Computed values

[PBEsol ΔSCF on r2SCAN+rVV10 geometries] hydroxyl-covered monoclinic HfO2(-111) with OH densities of 2.3 nm⁻² (terminal) and 2.3 nm⁻² (bridging), surface Hf atom (bonded to 7 O; 1.8 Å below the adsorbate-free surface's top heavy atom) beside intact adsorbed Hf(OMe)4, at a coverage of 0.76/nm² (remark: its lab check passed, but had no case like this; its calibration, in a metal, may not carry over; a bond of the surface opens; less sure for a transition metal in a compound): core-level Hf 4f7/2 binding energy (from the vacuum level of the adsorbate-free surface, calibrated to one measured line) = 20.98 eV